Computed values

crystal	system	method	remark	mean initial-state O 1s binding energy shift of 2 atoms at 3.2 Å from the defect centre, relative to the pristine crystal [eV]	initial-state O 1s BE shift vs. pristine bulk (one atom, 3.5 Å from defect center) [eV]	mean initial-state O 1s binding energy shift of 2 atoms at 4.2 Å from the defect centre, relative to the pristine crystal [eV]	mean initial-state O 1s binding energy shift of 2 atoms at 4.6 Å from the defect centre, relative to the pristine crystal [eV]
antiferrodistortive SrTiO3	Na_Sr-H_i, net charge 0 e	r²SCAN	such values missed their lab check	0.01	0.01	0.08	0.27